DFT results

bixbyite In<sub>2</sub>O<sub>3</sub> in Ia-3, Cl replacing O, charge-state-specific ground-state geometry by DFT-HSE06 (remark: not checked against measurements) → change in formation energy at a hydrostatic volume change of -1.5% (charge +1, Fermi level at the valence band top) 196 meV, change in formation energy at a hydrostatic volume change of +1.5% (charge +1, Fermi level at the valence band top) -192 meV, change in formation energy at -2% biaxial strain in the (001) plane in the most favourable orientation (charge +1, Fermi level at the valence band top) 230 meV, change in formation energy at +2% biaxial strain in the (001) plane in the most favourable orientation (charge +1, Fermi level at the valence band top) -287 meV, change in formation energy at -1% strain under uniaxial stress along [110] in the most favourable orientation (charge +1, Fermi level at the valence band top) -2 meV, change in formation energy at +1% strain under uniaxial stress along [110] in the most favourable orientation (charge +1, Fermi level at the valence band top) -100 meV
wurtzite ZnO, complex formed by N replacing O and H at an interstitial site, charge-state-specific ground-state geometry by DFT-HSE06 (remark: not checked against measurements) → change in formation energy at a hydrostatic volume change of -1.5% (charge +1, Fermi level at the valence band top) 122 meV, change in formation energy at a hydrostatic volume change of +1.5% (charge +1, Fermi level at the valence band top) -125 meV, change in formation energy at -2% biaxial strain in the (001) plane (charge +1, Fermi level at the valence band top) 182 meV, change in formation energy at +2% biaxial strain in the (001) plane (charge +1, Fermi level at the valence band top) -234 meV, change in formation energy at -1% strain under uniaxial stress along [100] in the most favourable orientation (charge +1, Fermi level at the valence band top) 34 meV, change in formation energy at +1% strain under uniaxial stress along [100] in the most favourable orientation (charge +1, Fermi level at the valence band top) -26 meV
bcc Fe in Im-3m, Ag on a lattice site by RPBE (remark: this method missed its lab check) → change in formation energy at a hydrostatic volume change of -1.5% 192 meV, change in formation energy at a hydrostatic volume change of +1.5% -196 meV, change in formation energy at -2% biaxial strain in the (110) plane 297 meV, change in formation energy at +2% biaxial strain in the (110) plane -288 meV, change in formation energy at -1% strain under uniaxial stress along [100] 38 meV, change in formation energy at +1% strain under uniaxial stress along [100] -40 meV
W in Im-3m, Ti on a lattice site by DFT-PBEsol (remark: this method missed its lab check) → change in formation energy at a hydrostatic volume change of -1.5% -24 meV, change in formation energy at a hydrostatic volume change of +1.5% 17 meV, change in formation energy at -2% biaxial strain in the (110) plane -56 meV, change in formation energy at +2% biaxial strain in the (110) plane 7 meV, change in formation energy at -1% strain under uniaxial stress along [100] -8 meV, change in formation energy at +1% strain under uniaxial stress along [100] 5 meV